First-principles data

[EAM (force field)] Pt5Cu(010) (Cmmm), 17.4 Å film: surface energy = 2.5 J/m²
[HSEsol+SOC] HfZrMoIr(110) (F-43m), 4.6 Å film (remark: doubtful: it includes the strain energy of another functional's geometry): surface energy = 2.5 J/m²